* Au2CdGeS4 [Pmn2_1], -0.8% biaxial strain in the (100) plane: r2SCAN longest distance from Cd to its first shell of neighbours 2.959 Å, strain normal to the (100) plane 0.569 %
* Mg2BeZn2Te5 [I-4m2]: MN15 computed band gap 3.80 eV
* Cd2Gd [Fd-3m]: SevenNet-0 (machine-learned potential) bulk modulus 44 GPa
* BaAuCu2 [R-3m]: HSE06 density of states within about 0.2 eV of the Fermi level 0.381 states/eV per atom, mean Fermi velocity 6.549 10⁵ m/s, shear modulus (Hill average) 14.74 GPa, Young's modulus (Hill average) 40.29 GPa, elastic constant C11 104.7 GPa, elastic constant C12 62.58 GPa
* Mn5Fe6Si [Immm]: MACE-MPA-0 (machine-learned potential) lowest optical phonon at the zone centre (negative if imaginary) 78.14 cm⁻¹
* NaAg3ZrSe2S2 [Cmm2]: r²SCAN0+SOC onset of strong absorption (10 per μm) 4.403 eV, reflectance at 589 nm 15.02 %, refractive index at 589 nm 2.265, extinction coefficient at 589 nm 0.000, refractive index at 193 nm 2.030, extinction coefficient at 193 nm 1.341
* PbHfSiO5 [C2/c]: r2SCAN computed band gap 3.91 eV
* Pb5S2I6 [C2/m]: HSEsol computed band gap 2.35 eV [experiment: optical gap = 2.0 eV (approximate value, reflection spectra)]
* Sc3Co2Zn [P4/mmm]: PET-OMat-S (machine-learned potential) (remark: not the ground state) lowest optical phonon at the zone centre (negative if imaginary) 95.06 cm⁻¹
* face-centered cubic gold, +0.75% biaxial strain in the (111) plane: PBEsol (remark: doubtful: two programs disagree under PBEsol) reflectance at 589 nm 65.92 %, refractive index at 589 nm 1.034, extinction coefficient at 589 nm 2.828, refractive index at 193 nm 1.620 [experiment: unstrained Au (Fm-3m): refractive index = 0.19 (at 800 nm)]
* rock salt cadmium oxide, +2% biaxial strain in the (001) plane, other dimensions held: HSE06 (remark: doubtful) computed smallest direct gap 1.984 eV [experiment: CdO (Fm-3m): smallest direct gap = 2.26 eV (polycrystal, optical, degenerate n-type, annealed at 900 C, Burstein-shifted, photocurrent spectroscopy)]
* Sc3Hf2TaIr6 [Cmmm]: LDA+SOC volume 16.1 Å³/atom
* Sc2S2Se [Immm]: MACE-MPA-0 (machine-learned potential) volume 22.9 Å³/atom
* ZrN2O6F2 [P-3m1]: vdW-DF3-opt2 volume 11.9 Å³/atom
* SiTe [Cmc21], started as Cmc21: rev-vdW-DF2 shear modulus (Hill average) 18.56 GPa, Young's modulus (Hill average) 45.63 GPa, Poisson's ratio (Hill average) 0.229
* Cu2BiSbS2F4 [Amm2]: HSE06 onset of strong absorption (10 per μm) 3.528 eV, reflectance at 589 nm 17.45 %, refractive index at 589 nm 2.435, extinction coefficient at 589 nm 0.000, refractive index at 193 nm 2.270, extinction coefficient at 193 nm 1.070